First-principles data

Within PW91, ZrNbN2 in P4/mmm (+1.2% biaxial strain in the (001) plane) (remark: doubtful) is found to have an elastic strain energy of 5.897 meV atom⁻¹.
Within SevenNet-l3i5+D3(BJ) (machine-learned potential), ordered AlAs0.75Sb0.25 in Cm, No. 8 (ε_biax = +1% in the (010) plane, all other strains zero) is found to have an elastic strain energy of 2.301 meV atom⁻¹ and an average in-plane stress (tensile positive) of 1.473 GPa.
tetragonal PbTiO3 in P4mm was studied in DFT (LDA), where its theoretical band gap equals 1.7 eV.
Within GFN1-xTB (tight binding), ordered WS1.5Se0.5 in P-3m1, No. 164 (ε_biax = +1.2% in the (0001) plane) is found to have a lowest optical phonon frequency at Γ (imaginary shown as negative) of 15.02 cm⁻¹.